First-principles data

* amorphous SiO2 with 4.1 OH per 100 Å² of surface, reaction O-H* + Ru(tmm)(CO)3 → O-Ru(CO)3(tmm·H)* (Ru(tmm)(CO)3 = tricarbonyl(trimethylenemethane)ruthenium), supercell area 1.45 nm², p_gas = 10 Pa: transition-state theory on optB88-vdW//r2SCAN+rVV10 (remark: r2SCAN+rVV10 missed its lab check on sticking probabilities; one patch of a glass that a learned potential made; the reference surface relaxed to a lower form; the slab has a lower form) Arrhenius activation energy referenced to the adsorbed state at 250 °C 0.85 eV, base-10 logarithm of the unimolecular rate constant from the adsorbed state in s⁻¹ at 250 °C 3.8, log10 of the reverse rate constant in s⁻¹ at 250 °C 2.2, log10 of the forward rate per site in s⁻¹ at 250 °C, ignoring the reverse reaction -0.5
* a free-standing (101) film of 8 cation layers cut from polar orthorhombic (Pca21) HfO2, polar axis c, with 1 HF taken up on each face per 36 Å² cell: r2SCAN+rVV10 (remark: not checked against measurements) cation interlayer relaxation Δd_1,2 vs. bulk (counted from the P+ surface) -17.0 %, cation interlayer relaxation Δd_2,3 vs. bulk (counted from the P+ surface) 6.4 %, cation interlayer relaxation Δd_3,4 vs. bulk (counted from the P+ surface) -0.7 %, cation interlayer relaxation Δd_4,5 vs. bulk (counted from the P+ surface) 2.5 %, cation interlayer relaxation Δd_5,6 vs. bulk (counted from the P+ surface) 1.6 %, cation interlayer relaxation Δd_6,7 vs. bulk (counted from the P+ surface) 5.2 %